First-principles data

Within PBEsol, La₃Zn₂Si (space group Cmmm) is found to have a calculated band gap of 0.00 eV. Within PBEsol, Y₃Ru₂Ni (space group P4/mmm) (remark: doubtful) is found to have a density of states within about 0.2 eV of the Fermi level of 0.428 states/eV per atom. LiRhSe2 (space group R-3m) was studied in PBEsol (remark: doubtful), where its mean electron effective mass equals 0.31 m_e. ordered Hf₀.₂₅Zr₀.₇₅O₂ (space group P1) was studied in r2SCAN, where its mean electronic relative permittivity equals 4.955 and its long-wavelength refractive index (mean over directions) equals 2.226. WSi (space group P4/nmm) (-1% uniaxial strain parallel to [100]) was studied in HSE06, where its density of states within about 0.2 eV of the Fermi level equals 0.203 states/eV per atom, its mean Fermi velocity equals 5.248 10⁵ m/s, its energy relative to the unstrained cell equals 1.297 meV/atom and its uniaxial stress, positive in tension equals -2.891 GPa. Within MACE-MPA-0+D3(BJ) (machine-learned potential), BaTiAs₂O₈ (space group P3̄) is found to have a lowest optical phonon at the zone centre (negative if imaginary) of 63.15 cm⁻¹. PbNbNO₂ (space group I4cm) was studied in PBEsol, where its elastic Debye temperature equals 385.7 K. ZnSnN2 (space group R3m) was studied in r2SCAN, where its volume equals 13.6 Å³/atom. Within PBEsol, wurtzite magnesium selenide (space group P6₃mc) ((112̄0)-plane biaxial strain: -0.75%) is found to have a volume of 26.0 Å³/atom. Within N12, ordered Cd₀.₄Hg₀.₆S₀.₂Te₀.₈ (space group Cm) (-2.4% uniaxial strain parallel to [010]) is found to have a lowest optical phonon at the zone centre (negative if imaginary) of 19.85 cm⁻¹. Within HSE06, RbInF2Cl2 (space group P4/mmm) (on the lattice of CsInF2Cl2) is found to have an onset of strong absorption (10 per μm) of 6.276 eV, a reflectance at 589 nm of 4.672 %, a refractive index at 589 nm of 1.552, an extinction coefficient at 589 nm of 0.000, a refractive index at 193 nm of 1.769 and an extinction coefficient at 193 nm of 0.168. Within HSE06, AuInBi (space group P63mc) is found to have a calculated band gap of 0.00 eV.